## K2Sn3O7 (P-1), interstitial H
the study of a defect in DD-RSH-CAM (with r²SCAN+rVV10's lattice and size correction) results
DD-RSH-CAM donor level of Hi below the conduction band minimum: 0.39 eV
EA − E_VBM of the defect (DD-RSH-CAM): 5.96 eV
distance of the deepest charge transition level from the closer band edge, calculated with DD-RSH-CAM: 0.39 eV
H⁺ interstitial formation energy for EF at the top of the valence band (DD-RSH-CAM, chemical potential set by H2 gas): -4.19 eV

## monoclinic GaZnCdLiO4 (Pc, no. 7), hydrogen interstitial defect
a hydrogen-like model (on r²SCAN's band mass) results
remark: a hydrogen-like estimate
DD-RSH-CAM donor level of Hi below the conduction band minimum: 0.06 eV
distance of the deepest charge transition level from the closer band edge, calculated with DD-RSH-CAM: 0.06 eV

## orthorhombic TaSr4Na6SbO12 (F222, no. 22), hydrogen interstitial defect
the study of a defect in DD-RSH-CAM (on r²SCAN's structures) results
DD-RSH-CAM donor level of Hi below the conduction band minimum: 1.32 eV
EA − E_VBM of the defect (DD-RSH-CAM): 5.23 eV
distance of the deepest charge transition level from the closer band edge, calculated with DD-RSH-CAM: 1.32 eV

## Li2CdAs4O12 (R-3), interstitial H
the study of a defect in DD-RSH-CAM (with r²SCAN+rVV10's lattice and size correction) results
DD-RSH-CAM donor level of Hi below the conduction band minimum: 1.19 eV
EA − E_VBM of the defect (DD-RSH-CAM): 5.89 eV
distance of the deepest charge transition level from the closer band edge, calculated with DD-RSH-CAM: 1.19 eV
H⁺ interstitial formation energy for EF at the top of the valence band (DD-RSH-CAM, chemical potential set by H2 gas): -3.91 eV

## Zn2AlO3F (P41), interstitial H
the study of a defect in DD-RSH-CAM (with r²SCAN's lattice and size correction) results
DD-RSH-CAM donor level of Hi below the conduction band minimum: 1.17 eV
EA − E_VBM of the defect (DD-RSH-CAM): 5.00 eV
distance of the deepest charge transition level from the closer band edge, calculated with DD-RSH-CAM: 1.17 eV
H⁺ interstitial formation energy for EF at the top of the valence band (DD-RSH-CAM, chemical potential set by H2 gas): -2.81 eV

## orthorhombic SnCaO3 (Pnma, no. 62), hydrogen interstitial defect
a hydrogen-like model (on r²SCAN+rVV10's band mass) results
remark: a hydrogen-like estimate
DD-RSH-CAM donor level of Hi below the conduction band minimum: 0.02 eV
distance of the deepest charge transition level from the closer band edge, calculated with DD-RSH-CAM: 0.02 eV

## monoclinic BiSrNaO3 (P2_1/c, no. 14), hydrogen interstitial defect
the study of a defect in DD-RSH-CAM (with r²SCAN+rVV10's lattice and size correction) results
DD-RSH-CAM donor level of Hi below the conduction band minimum: 1.60 eV
EA − E_VBM of the defect (DD-RSH-CAM): 3.30 eV
distance of the deepest charge transition level from the closer band edge, calculated with DD-RSH-CAM: 1.60 eV
H⁺ interstitial formation energy for EF at the top of the valence band (DD-RSH-CAM, chemical potential set by H2 gas): -1.70 eV

## monoclinic AlCdMgLiO4 (Pc, no. 7), hydrogen interstitial defect
the study of a defect in DD-RSH-CAM (with r²SCAN's lattice and size correction) results
DD-RSH-CAM donor level of Hi below the conduction band minimum: 0.60 eV
EA − E_VBM of the defect (DD-RSH-CAM): 5.40 eV
distance of the deepest charge transition level from the closer band edge, calculated with DD-RSH-CAM: 0.60 eV
H⁺ interstitial formation energy for EF at the top of the valence band (DD-RSH-CAM, chemical potential set by H2 gas): -3.27 eV

## orthorhombic BiSrO2Cl (Cmcm, no. 63), hydrogen interstitial defect
the study of a defect in DD-RSH-CAM (with r²SCAN+rVV10's lattice and size correction) results
DD-RSH-CAM donor level of Hi below the conduction band minimum: 1.67 eV
EA − E_VBM of the defect (DD-RSH-CAM): 3.94 eV
distance of the deepest charge transition level from the closer band edge, calculated with DD-RSH-CAM: 1.67 eV
H⁺ interstitial formation energy for EF at the top of the valence band (DD-RSH-CAM, chemical potential set by H2 gas): -1.91 eV

## tetragonal GaZn2O3F (P4_1, no. 76), hydrogen interstitial defect
the study of a defect in DD-RSH-CAM (with r²SCAN's lattice and size correction) results
DD-RSH-CAM donor level of Hi below the conduction band minimum: 0.41 eV
EA − E_VBM of the defect (DD-RSH-CAM): 5.00 eV
distance of the deepest charge transition level from the closer band edge, calculated with DD-RSH-CAM: 0.41 eV
H⁺ interstitial formation energy for EF at the top of the valence band (DD-RSH-CAM, chemical potential set by H2 gas): -2.89 eV

## triclinic Al2Ga2Ge9SiO26 (P-1, no. 2), hydrogen interstitial defect
the study of a defect in DD-RSH-CAM (with r²SCAN+rVV10's lattice and size correction) results
DD-RSH-CAM donor level of Hi below the conduction band minimum: 0.23 eV
EA − E_VBM of the defect (DD-RSH-CAM): 5.85 eV
distance of the deepest charge transition level from the closer band edge, calculated with DD-RSH-CAM: 0.23 eV
H⁺ interstitial formation energy for EF at the top of the valence band (DD-RSH-CAM, chemical potential set by H2 gas): -3.45 eV

## Ga5AlO9 (P-3), interstitial H
the study of a defect in DD-RSH-CAM (with r²SCAN+rVV10's lattice and size correction) results
DD-RSH-CAM donor level of Hi below the conduction band minimum: 0.48 eV
EA − E_VBM of the defect (DD-RSH-CAM): 6.05 eV
distance of the deepest charge transition level from the closer band edge, calculated with DD-RSH-CAM: 0.48 eV
H⁺ interstitial formation energy for EF at the top of the valence band (DD-RSH-CAM, chemical potential set by H2 gas): -3.04 eV

## orthorhombic Sn2CaSr2O7 (Cmc2_1, no. 36), hydrogen interstitial defect
the study of a defect in DD-RSH-CAM (with r²SCAN+rVV10's lattice and size correction) results
DD-RSH-CAM donor level of Hi below the conduction band minimum: 1.04 eV
EA − E_VBM of the defect (DD-RSH-CAM): 4.91 eV
distance of the deepest charge transition level from the closer band edge, calculated with DD-RSH-CAM: 1.04 eV
H⁺ interstitial formation energy for EF at the top of the valence band (DD-RSH-CAM, chemical potential set by H2 gas): -3.14 eV

## orthorhombic InLiOF2 (Pnma, no. 62), hydrogen interstitial defect
the study of a defect in DD-RSH-CAM (on r²SCAN+rVV10's structures) results
DD-RSH-CAM donor level of Hi below the conduction band minimum: 1.38 eV
EA − E_VBM of the defect (DD-RSH-CAM): 5.88 eV
distance of the deepest charge transition level from the closer band edge, calculated with DD-RSH-CAM: 1.38 eV

## monoclinic Sn3O4F4 (P2_1/c, no. 14), hydrogen interstitial defect
a hydrogen-like model (on r²SCAN+rVV10's band mass) results
remark: a hydrogen-like estimate
DD-RSH-CAM donor level of Hi below the conduction band minimum: 0.07 eV
distance of the deepest charge transition level from the closer band edge, calculated with DD-RSH-CAM: 0.07 eV

## monoclinic HgLi2SiO4 (Pc, no. 7), hydrogen interstitial defect
the study of a defect in DD-RSH-CAM (with r²SCAN's lattice and size correction) results
DD-RSH-CAM donor level of Hi below the conduction band minimum: 0.55 eV
EA − E_VBM of the defect (DD-RSH-CAM): 4.83 eV
distance of the deepest charge transition level from the closer band edge, calculated with DD-RSH-CAM: 0.55 eV
H⁺ interstitial formation energy for EF at the top of the valence band (DD-RSH-CAM, chemical potential set by H2 gas): -3.13 eV

## Pb2O3 (P21/c), interstitial H
a hydrogen-like model (on r²SCAN+rVV10's band mass) results
remark: a hydrogen-like estimate
DD-RSH-CAM donor level of Hi below the conduction band minimum: 0.05 eV
distance of the deepest charge transition level from the closer band edge, calculated with DD-RSH-CAM: 0.05 eV